Calculated properties

crystal & symmetry & system & functional & result \\
\hline
rock salt ZrN & - & ε = +3% along [111], all other strain components zero & LDA & near-Fermi-level density of states (DOS, window half-width ≈ 0.2 eV) 0.322 states/eV per atom; average electron speed at the Fermi level 10.17 10⁵ m/s; strain-induced change in total energy 14.34 meV atom⁻¹; uniaxial normal stress (compression negative) 13.06 GPa \\
orthorhombic GeC & Iba2 & - & SG4 & near-Fermi-level density of states (DOS, window half-width ≈ 0.2 eV) 0.030 states/eV per atom \\
trigonal Cu2Ga3 & P-3m1 & uniaxially strained by +1.5% along [0001] & GGA-PBEsol & near-Fermi-level density of states (DOS, window half-width ≈ 0.2 eV) 0.368 states/eV per atom; strain-induced change in total energy 1.397 meV atom⁻¹; uniaxial normal stress (compression negative) 1.681 GPa \\
NiCu5 & P-6m2 & - & vdW-DF-cx & near-Fermi-level density of states (DOS, window half-width ≈ 0.2 eV) 0.465 states/eV per atom \\
LaAuGe & P-6m2 & - & vdW-DF-cx & near-Fermi-level density of states (DOS, window half-width ≈ 0.2 eV) 0.656 states/eV per atom; average electron speed at the Fermi level 3.028 10⁵ m/s \\
tetragonal RhAg4 & I4/m & uniaxially strained by +1.2% along [001] & BLYP & near-Fermi-level density of states (DOS, window half-width ≈ 0.2 eV) 0.512 states/eV per atom; strain-induced change in total energy 0.373 meV atom⁻¹; uniaxial normal stress (compression negative) 0.551 GPa \\
Mo3RuCN3 & Pm & - & AM05 & near-Fermi-level density of states (DOS, window half-width ≈ 0.2 eV) 0.386 states/eV per atom \\
Eu2O2Se & P-3m1 & -3% uniaxial strain along [11-20] & PBEsol+U & near-Fermi-level density of states (DOS, window half-width ≈ 0.2 eV) 0.430 states/eV per atom; spin polarisation of the electronic states near the Fermi level 91.98 %; highest spin moment of any atom 5.948 μB \\